[r2SCAN] a-InGaZnO (In:Ga:Zn = 4:1:1), H atom (neighbours Zn at 1.73 Å (which has 4 O), Ga at 1.74 Å (4 O); nearest O at 2.52 and 2.57 Å) at an O vacancy with one H 3.6 Å away (charge -1; as H on metal; the missing O was bonded to 2 In, 1 Ga and 1 Zn; the metals nearest to the vacant site are Zn at 1.8 Å, In at 1.8 Å, Zn at 2.5 Å, In at 2.7 Å and In at 3.5 Å) (remark: such values missed their lab check, which had only other elements; a learned potential made the glass; it may ionize in a larger cell; metals trap two of the electrons, and in HSE06 such forms are almost never as stable as charge +1): ²H quadrupole coupling constant C_Q = 0.051 MHz, quadrupole asymmetry parameter η = 0.32
[LAK on r²SCAN geometries] a-Ga₂O₃, H atom (of a hydroxyl; nearest O at 1.015 and 1.60 Å; its O has Ga at 1.88 Å (which has 4 O), Ga at 1.88 Å (5 O)) at interstitial H (charge -1; as a hydroxyl; nearest metals Ga at 2.4 Å, Ga at 2.4 Å, Ga at 2.5 Å, Ga at 3.0 Å and Ga at 3.2 Å) (remark: such values missed their lab check, which had only other elements; a learned potential made the glass; metals trap two of the electrons): ²H quadrupole coupling constant C_Q = 0.157 MHz, quadrupole asymmetry parameter η = 0.18
[r2SCAN] a-InGaZnO (In:Ga:Zn = 1:3:6), H atom (of a hydroxyl; nearest O at 1.018 and 1.53 Å; its O has Ga at 1.86 Å (which has 4 O), Zn at 1.97 Å (4 O)) at interstitial H (charge +1; as a hydroxyl; nearest metals Ga at 2.2 Å, Zn at 2.3 Å, Zn at 2.3 Å, Zn at 2.7 Å and Zn at 2.8 Å) (remark: such values missed their lab check, which had only other elements; a learned potential made the glass; includes a lasting rearrangement of the glass): ²H quadrupole coupling constant C_Q = 0.150 MHz, quadrupole asymmetry parameter η = 0.23
[LAK on r²SCAN geometries] non-crystalline In-Ga oxide of metal composition In:Ga = 1:1, H atom (of a hydroxyl; nearest O at 0.975 and 2.02 Å; its O has Ga at 2.10 Å (which has 5 O), In at 2.19 Å (6 O), In at 2.28 Å (6 O)) at interstitial H (charge +1; as a hydroxyl; nearest metals In at 2.5 Å, Ga at 2.7 Å, In at 2.7 Å, In at 2.8 Å and Ga at 2.9 Å) (remark: such values missed their lab check, which had only other elements; a learned potential made the glass): ²H quadrupole coupling constant C_Q = 0.263 MHz, quadrupole asymmetry parameter η = 0.01
[r2SCAN] a-InGaZnO (In:Ga:Zn = 3:1:2), H atom (of a hydroxyl; nearest O at 0.973 and 2.11 Å; its O has Zn at 1.92 Å (which has 4 O), Zn at 2.03 Å (5 O), Zn at 2.15 Å (4 O)) at interstitial H (charge +1; as a hydroxyl; nearest metals Zn at 2.4 Å, Zn at 2.5 Å, Zn at 2.7 Å, Zn at 2.8 Å and Ga at 3.1 Å) (remark: such values missed their lab check, which had only other elements; a learned potential made the glass): ²H quadrupole coupling constant C_Q = 0.276 MHz, quadrupole asymmetry parameter η = 0.04
[HSE06 on r²SCAN geometries] non-crystalline In-Ga oxide of metal composition In:Ga = 1:2, H atom (neighbours Ga at 1.52 Å (which has 3 O); nearest O at 2.38 and 2.56 Å) at interstitial H (charge -1; as H on metal; nearest metals Ga at 1.5 Å, Ga at 2.8 Å, Ga at 3.0 Å, Ga at 3.3 Å and In at 3.4 Å) (remark: such values missed their lab check, which had only other elements; a learned potential made the glass; usually not the lowest form at this charge): ²H quadrupole coupling constant C_Q = 0.088 MHz, quadrupole asymmetry parameter η = 0.02
[HSE06 on r²SCAN geometries] a-InGaZnO (In:Ga:Zn = 1:4:1), H atom (neighbours Ga at 1.54 Å (which has 3 O); nearest O at 2.50 and 2.58 Å) at interstitial H (charge -1; as H on metal; nearest metals Ga at 1.5 Å, Ga at 2.6 Å, Ga at 2.6 Å, In at 2.9 Å and Zn at 3.2 Å) (remark: such values missed their lab check, which had only other elements; a learned potential made the glass; usually not the lowest form at this charge; includes a lasting rearrangement of the glass): ²H quadrupole coupling constant C_Q = 0.079 MHz, quadrupole asymmetry parameter η = 0.06
[r2SCAN] a-In₂O₃, H atom (of a hydroxyl; nearest O at 0.973 and 2.18 Å; its O has In at 2.19 Å (which has 6 O), In at 2.27 Å (6 O), In at 2.29 Å (5 O)) at interstitial H (charge -1; as a hydroxyl; nearest metals In at 2.6 Å, In at 2.7 Å, In at 2.7 Å, In at 2.9 Å and In at 3.5 Å) (remark: such values missed their lab check, which had only other elements; a learned potential made the glass; it may ionize in a larger cell; metals trap two of the electrons, and in HSE06 such forms are almost never as stable as charge +1; includes a lasting rearrangement of the glass): ²H quadrupole coupling constant C_Q = 0.275 MHz, quadrupole asymmetry parameter η = 0.00